| Crystal | Symmetry | System | Functional | Remark | Energy of formation [eV] |
|---|---|---|---|---|---|
| HfZr3Sb2As2 | P3m1 | neutral Hf-on-Sb antisite (next to 3 Hf and 3 Zr), 32-atom cell, from the pure elements | hybrid DFT (HSE06) | doubtful: it includes the strain energy of another functional's geometry | 5.33 |
| BaZrWN4 | P21/m | neutral W-on-Zr antisite, 28-atom cell, from the pure elements | DFT-PBEsol | - | 4.53 |
| Cd4HgZn3Se8 | Cm | neutral Cd vacancy (site 4 of 4), 32-atom cell, from the pure elements | MS-B86bl | doubtful: it includes the strain energy of another functional's geometry | 2.86 |
| TaW5Mo2 intermetallic | I4/mmm, no. 139 | neutral Mo antisite on the Ta site, 32 atoms per supercell, pure elements as reference | DFT (r2SCAN) | - | 0.33 |